Computed values

amorphous In-Ga-Zn oxide (In:Ga:Zn = 10:1:1), In atom (neighbours O at 2.19, 2.20, 2.21, 2.22, 2.24 and 2.33 Å; nearest metal Zn at 3.02 Å; 4.65 Å from the defect) at an O vacancy (charge +1; the missing O was bonded to 3 In and 1 Zn; nearest metals In at 2.2 Å, In at 2.2 Å, Zn at 2.7 Å, In at 2.8 Å and Zn at 3.7 Å) by DFT (r2SCAN) (remark: not checked against measurements; a learned potential made the glass; this method's Ga and In couplings were 30 to 70% too small in two measured radicals; the isotropic part lacks core polarization; this form is never the stable one in HSE06) → isotropic ¹¹⁵In hyperfine coupling 127 MHz, principal ¹¹⁵In hyperfine value (smallest in size) 121 MHz, principal ¹¹⁵In hyperfine value (middle in size) 122 MHz, principal ¹¹⁵In hyperfine value (largest in size) 138 MHz
amorphous oxide of In and Ga in the atomic ratio 1:1, In atom (neighbours O at 2.03, 2.08, 2.09, 2.20 and 2.30 Å; nearest metal Ga at 3.22 Å; 5.12 Å from the defect) at an O vacancy (charge +1; the missing O was bonded to 3 Ga; nearest metals Ga at 1.8 Å, Ga at 2.0 Å, Ga at 2.5 Å, In at 3.4 Å and Ga at 3.9 Å) by DFT (r2SCAN) (remark: not checked against measurements; a learned potential made the glass; it may ionize in a larger cell; this method's Ga and In couplings were 30 to 70% too small in two measured radicals; the isotropic part lacks core polarization; this form is never the stable one in HSE06) → isotropic ¹¹⁵In hyperfine coupling 278 MHz, principal ¹¹⁵In hyperfine value (smallest in size) 274 MHz, principal ¹¹⁵In hyperfine value (middle in size) 275 MHz, principal ¹¹⁵In hyperfine value (largest in size) 285 MHz
amorphous 3:2:1 indium-gallium-zinc oxide, In atom (neighbours O at 2.04, 2.06, 2.11, 2.22 and 2.36 Å; nearest metal Ga at 3.17 Å; 2.56 Å from the defect) at an O vacancy (charge +1; the missing O was bonded to 1 In, 1 Ga and 1 Zn; nearest metals Ga at 1.9 Å, Zn at 2.5 Å, In at 2.6 Å, In at 3.1 Å and Ga at 3.4 Å) by DFT (r2SCAN) (remark: not checked against measurements; a learned potential made the glass; it may ionize in a larger cell; this method's Ga and In couplings were 30 to 70% too small in two measured radicals; the isotropic part lacks core polarization; this form is never the stable one in HSE06) → isotropic ¹¹⁵In hyperfine coupling 114 MHz, principal ¹¹⁵In hyperfine value (smallest in size) 112 MHz, principal ¹¹⁵In hyperfine value (middle in size) 112 MHz, principal ¹¹⁵In hyperfine value (largest in size) 118 MHz
amorphous InGaZnO4, In atom (neighbours O at 2.08, 2.12, 2.12, 2.16 and 2.39 Å; nearest metal Zn at 3.25 Å; 2.48 Å from the defect) at an O vacancy (charge +1; the missing O was bonded to 1 In, 1 Ga and 1 Zn; nearest metals Ga at 1.9 Å, Zn at 2.3 Å, In at 2.5 Å, Zn at 3.2 Å and In at 3.4 Å) by DFT (r2SCAN) (remark: not checked against measurements; a learned potential made the glass; it may ionize in a larger cell; this method's Ga and In couplings were 30 to 70% too small in two measured radicals; the isotropic part lacks core polarization; this form is never the stable one in HSE06) → isotropic ¹¹⁵In hyperfine coupling 259 MHz, principal ¹¹⁵In hyperfine value (smallest in size) 254 MHz, principal ¹¹⁵In hyperfine value (middle in size) 254 MHz, principal ¹¹⁵In hyperfine value (largest in size) 269 MHz
amorphous 5:1:6 indium-gallium-zinc oxide, In atom (neighbours O at 2.10, 2.11, 2.12, 2.14 and 2.18 Å; nearest metal Zn at 2.96 Å; 4.4 Å from the defect) at an O vacancy (charge +1; the missing O was bonded to 1 In and 3 Zn; nearest metals Zn at 1.8 Å, In at 2.0 Å, Zn at 2.5 Å, Zn at 2.8 Å and Zn at 3.7 Å) by HSE06 on r2SCAN geometries (remark: not checked against measurements; a learned potential made the glass; it may ionize in a larger cell; this method's Ga and In couplings were 30 to 70% too small in two measured radicals; the isotropic part lacks core polarization; this form is never the stable one in HSE06) → isotropic ¹¹⁵In hyperfine coupling 52.5 MHz, principal ¹¹⁵In hyperfine value (smallest in size) 51.1 MHz, principal ¹¹⁵In hyperfine value (middle in size) 51.6 MHz, principal ¹¹⁵In hyperfine value (largest in size) 54.7 MHz
amorphous In-Ga-Zn oxide (In:Ga:Zn = 2:1:1), In atom (neighbours O at 2.12, 2.16, 2.20, 2.22, 2.23 and 2.30 Å; nearest metal Zn at 2.89 Å; 4.72 Å from the defect) at an O vacancy (charge +1; the missing O was bonded to 1 In, 2 Ga and 1 Zn; nearest metals Ga at 1.8 Å, Ga at 1.9 Å, In at 2.2 Å, Zn at 2.2 Å and In at 3.7 Å) by DFT (r2SCAN) (remark: not checked against measurements; a learned potential made the glass; this method's Ga and In couplings were 30 to 70% too small in two measured radicals; the isotropic part lacks core polarization; this form is never the stable one in HSE06) → isotropic ¹¹⁵In hyperfine coupling 84.6 MHz, principal ¹¹⁵In hyperfine value (smallest in size) 82.4 MHz, principal ¹¹⁵In hyperfine value (middle in size) 82.6 MHz, principal ¹¹⁵In hyperfine value (largest in size) 88.8 MHz
amorphous In-Ga-Zn oxide (In:Ga:Zn = 2:1:3), In atom (neighbours O at 2.07, 2.08, 2.15, 2.18 and 2.25 Å; nearest metal Zn at 2.97 Å; 4.83 Å from the defect) at an O vacancy (charge +1; the missing O was bonded to 1 In and 2 Zn; nearest metals Zn at 1.6 Å, In at 2.0 Å, Zn at 2.5 Å, Zn at 3.3 Å and Zn at 3.4 Å) by DFT (r2SCAN) (remark: not checked against measurements; a learned potential made the glass; the structure isn't a minimum in HSE06; it may ionize in a larger cell; this method's Ga and In couplings were 30 to 70% too small in two measured radicals; the isotropic part lacks core polarization; this form is never the stable one in HSE06) → isotropic ¹¹⁵In hyperfine coupling 89.5 MHz, principal ¹¹⁵In hyperfine value (smallest in size) 88.2 MHz, principal ¹¹⁵In hyperfine value (middle in size) 88.2 MHz, principal ¹¹⁵In hyperfine value (largest in size) 92.0 MHz
amorphous 1:2:1 indium-gallium-zinc oxide, In atom (neighbours O at 2.10, 2.12, 2.15, 2.17, 2.20 and 2.37 Å; nearest metal Zn at 2.89 Å; 5.36 Å from the defect) at an O vacancy holding one H (charge 0; as H on metal; the missing O was bonded to 2 In and 1 Ga; nearest metals Zn at 1.7 Å, Ga at 1.9 Å, In at 2.4 Å, In at 2.5 Å and In at 3.8 Å) by HSE06 on r2SCAN geometries (remark: not checked against measurements; a learned potential made the glass; it may ionize in a larger cell; this method's Ga and In couplings were 30 to 70% too small in two measured radicals; the isotropic part lacks core polarization; this form is never the stable one in HSE06) → isotropic ¹¹⁵In hyperfine coupling 167 MHz, principal ¹¹⁵In hyperfine value (smallest in size) 163 MHz, principal ¹¹⁵In hyperfine value (middle in size) 163 MHz, principal ¹¹⁵In hyperfine value (largest in size) 176 MHz
amorphous 1:1:2 indium-gallium-zinc oxide, In atom (neighbours O at 2.05, 2.09, 2.11, 2.14 and 2.18 Å; nearest metal Zn at 3.03 Å; 4.65 Å from the defect) at an O vacancy (charge +1; the missing O was bonded to 1 In and 2 Ga; nearest metals Ga at 1.8 Å, Ga at 1.8 Å, In at 2.3 Å, Zn at 3.1 Å and Ga at 3.4 Å) by HSE06 on r2SCAN geometries (remark: not checked against measurements; a learned potential made the glass; this method's Ga and In couplings were 30 to 70% too small in two measured radicals; the isotropic part lacks core polarization; this form is never the stable one in HSE06) → isotropic ¹¹⁵In hyperfine coupling 68.9 MHz, principal ¹¹⁵In hyperfine value (smallest in size) 64.6 MHz, principal ¹¹⁵In hyperfine value (middle in size) 65.5 MHz, principal ¹¹⁵In hyperfine value (largest in size) 76.7 MHz
amorphous 1:1:4 indium-gallium-zinc oxide, In atom (neighbours O at 2.13, 2.14, 2.18, 2.25, 2.30 and 2.64 Å; nearest metal Zn at 2.88 Å; 4.76 Å from the defect) at an O vacancy (charge +1; the missing O was bonded to 1 Ga and 2 Zn; nearest metals Zn at 1.8 Å, Ga at 1.9 Å, Zn at 2.3 Å, Zn at 3.5 Å and Zn at 3.6 Å) by LAK on r2SCAN geometries (remark: not checked against measurements; a learned potential made the glass; the isotropic part lacks core polarization; this form is never the stable one in HSE06) → isotropic ¹¹⁵In hyperfine coupling 21.2 MHz, principal ¹¹⁵In hyperfine value (smallest in size) 20.1 MHz, principal ¹¹⁵In hyperfine value (middle in size) 20.4 MHz, principal ¹¹⁵In hyperfine value (largest in size) 23.1 MHz
amorphous In-Zn oxide (In:Zn = 2:1), In atom (neighbours O at 2.12, 2.15, 2.16, 2.17 and 2.19 Å; nearest metal Zn at 3.05 Å; 4.79 Å from the defect) at an O vacancy (charge +1; the missing O was bonded to 2 In and 1 Zn; nearest metals Zn at 2.0 Å, In at 2.0 Å, In at 2.0 Å, In at 3.6 Å and Zn at 3.6 Å) by DFT (r2SCAN) (remark: not checked against measurements; a learned potential made the glass; the structure isn't a minimum in HSE06; it may ionize in a larger cell; this method's Ga and In couplings were 30 to 70% too small in two measured radicals; the isotropic part lacks core polarization; this form is never the stable one in HSE06) → isotropic ¹¹⁵In hyperfine coupling 70.6 MHz, principal ¹¹⁵In hyperfine value (smallest in size) 69.9 MHz, principal ¹¹⁵In hyperfine value (middle in size) 70.3 MHz, principal ¹¹⁵In hyperfine value (largest in size) 71.7 MHz
amorphous In-Ga oxide (In:Ga = 1:2), In atom (neighbours O at 2.04, 2.07, 2.07 and 2.13 Å; nearest metal Ga at 3.23 Å; 4.82 Å from the defect) at an O vacancy holding two H (charge +1; as two H on metals; the missing O was bonded to 1 In and 2 Ga; nearest metals Ga at 1.8 Å, In at 2.4 Å, In at 3.1 Å, Ga at 3.3 Å and Ga at 3.4 Å) by HSE06 on r2SCAN geometries (remark: a learned potential made the glass; this method's Ga and In couplings were 30 to 70% too small in two measured radicals; the isotropic part lacks core polarization; this form is never the stable one in HSE06) → isotropic ¹¹⁵In hyperfine coupling 26.1 MHz, principal ¹¹⁵In hyperfine value (smallest in size) 24.5 MHz, principal ¹¹⁵In hyperfine value (middle in size) 24.8 MHz, principal ¹¹⁵In hyperfine value (largest in size) 29.0 MHz